| Crystal | Symmetry | System | Method | Result |
|---|---|---|---|---|
| cubic Ti6IrBi | No. 200 | at 6 GPa | r2SCAN | unit cell dimension a 5.069 Å; mass per unit volume 8.779 g/cm³; average distance from each atom to its closest neighbor 2.490 Å; shortest Ir–neighbor distance in the first coordination shell 2.799 Å; maximum distance from Ir to its first-shell neighbors 2.799 Å; relative change in volume ΔV/V0 -3.802 % |
| L12 NbRu3 | Pm-3m | - | r2SCAN | unit cell dimension a 3.875 Å; mass per unit volume 11.30 g/cm³; average distance from each atom to its closest neighbor 2.740 Å; shortest Nb–neighbor distance in the first coordination shell 2.740 Å; maximum distance from Nb to its first-shell neighbors 2.740 Å |
| Zr4Se2TeS5 | Cm | - | r2SCAN+rVV10 | unit cell dimension a 12.42 Å; b-axis length 7.473 Å; unit-cell edge length c 8.816 Å; mass per unit volume 4.489 g/cm³; average distance from each atom to its closest neighbor 2.605 Å; conventional-cell β 132.8 degrees |
| tetragonal FeCo2Ga | No. 123 | - | PBEsol | unit cell dimension a 3.939 Å; unit-cell edge length c 2.891 Å; mass per unit volume 9.013 g/cm³; average distance from each atom to its closest neighbor 2.443 Å |